First-principles data

ωB97M-V/SMD//B3LYP-D4 gives the aqueous cleavage of the Si-O bond of Si(CH3)(OH)2-OH (a cluster model of a low-k organosilicate) by water (3 further explicit waters, in pure water, associative path) (remark: this method missed its lab check; the change with temperature is unreliable) a free energy of activation ΔG_act (80 °C, max. rise from reactants or any prior minimum) of 126.0 kJ mol⁻¹, a common logarithm of the transition-state theory (TST) rate per bond per second in pure water at 80 °C of -5.8, a free energy of activation ΔG_act (160 °C, max. rise from reactants or any prior minimum) of 141.3 kJ mol⁻¹ and a common logarithm of the transition-state theory (TST) rate per bond per second in pure water at 160 °C of -4.1.

ωB97M-V/SMD//B3LYP-D4 predicts that the aqueous cleavage of the Si-N bond of Si(NH2)2F-N(SiH3)2 (a cluster model of silicon nitride) by the HO2⁻ anion with its O-O bond intact (associative attack at 1 molar etchant, with 3 more water molecules included explicitly) (remark: this method missed its lab check; the change with temperature is unreliable; probably overstates the barrier, as another protonated group would leave first; ωB97M-V's Si-N barriers are far below those from measured etch rates) has a free energy of activation ΔG_act (80 °C, max. rise from reactants or any prior minimum) of 76.6 kJ mol⁻¹ and a per-bond log10 TST rate (rate in s⁻¹) for 1 M etchant at T = 80 °C of 1.5.

ωB97M-V/SMD//B3LYP-D4 predicts that the aqueous cleavage of the Ti-O bond of Ti(OH)3-OTi(OH)3 (a cluster model of TiO2) by F⁻ (6 further explicit waters, etchant at 1 mol/L, a path on which the metal first binds the new group) (remark: this method missed its lab check; the change with temperature is unreliable; the metal has fewer neighbors than in many solids, so may react far more easily than its film; the metal may hold too few waters; ωB97M-V's barriers on metals are below measured ones; forms with a further bridge, which can be much lower, were left out) has a free energy of activation ΔG_act (80 °C, max. rise from reactants or any prior minimum) of 36.0 kJ mol⁻¹ and a per-bond log10 TST rate (rate in s⁻¹) for 1 M etchant at T = 80 °C of 7.5.

ωB97M-V/SMD//B3LYP-D4 gives the wet-chemical oxidation by aqueous H2SO5 of the Si-Si bond of SiH(OH)-Si on a Si(100)-like edge of a 10-atom Si cage cluster passivated with H (3 more explicit waters, c(etchant) = 1 mol/L, etchant preassembled, oxidation in multiple steps) (remark: this method missed its lab check; the change with temperature is unreliable) a free energy of activation ΔG_act (80 °C, max. rise from reactants or any prior minimum) of 115.7 kJ mol⁻¹, a log10 of the per-bond transition state theory rate in s⁻¹ at 80 °C with 1 M preformed etchant complex of -4.3, a free energy of activation ΔG_act (130 °C, max. rise from reactants or any prior minimum) of 126.5 kJ mol⁻¹ and a log10 of the per-bond transition state theory rate in s⁻¹ at 130 °C with 1 M preformed etchant complex of -3.5.